Computed values

We ran transition-state theory on r2SCAN+rVV10 on the reaction Ti-O + NH3 → Ti-NH2 + H-O of one molecule with one Ti-O bond in SrTiO3 (amorphous) (single representative site, bond length 1.78 Å, nearest neighbors 4 O for the attacked Ti and 1 Ti and 3 Sr for the leaving O, whose other bonds lie at 99°, 108° and 133° to the breaking bond) (remark: not checked against measurements; a learned potential made the glass; other bonds change too; may be several orders of magnitude too high; the search is unsure in glasses with a metal; the attacked bond doesn't fully break; no tunnelling or back reaction) and found that its lg r at 25 °C (reaction frequency r per bond in s⁻¹, gas uptake equilibrated at 1 bar) is -25.7.
When the reaction Si-O + NH3 → Si-NH2 + H-O of one molecule with one Si-O bond in amorphous CaMgSi2O6 (at one 1.6 Å bond picked as typical, with the attacked Si bonded to 4 O, and the leaving O to 1 Si, 1 Mg and 1 Ca at angles of 118° and 144° to the bond) is calculated with transition-state theory on r2SCAN+rVV10 (remark: not checked against measurements; a learned potential made the glass; other bonds change too; the search is unsure in glasses with a metal; leaves out any barrier to the bond's final parting; no tunnelling or back reaction), the lg r at 400 °C (reaction frequency r per bond in s⁻¹, gas uptake equilibrated at 1 bar) is -10.7 and the lg r at 900 °C (reaction frequency r per bond in s⁻¹, gas uptake equilibrated at 1 bar) is -4.0.
We ran transition-state theory on r2SCAN+rVV10 on the reaction Si-O + H2S → Si-SH + H-O of one molecule with one Si-O bond in La2Si2O7 (amorphous) (attack at the Si of one SiO4 unit, 1.66 Å bond taken as typical, leaving O shared by 2 Si with a bridging angle of 118°) (remark: not checked against measurements; a learned potential made the glass; other bonds change too; may be several orders of magnitude too high; the search is unsure in glasses with a metal; the highest of 2 saddles; rough, as the saddle's unstable mode wasn't resolved; a higher saddle may lie on the way; no tunnelling or back reaction) and found that its lg r at 25 °C (reaction frequency r per bond in s⁻¹, gas uptake equilibrated at 1 bar) is -39.4.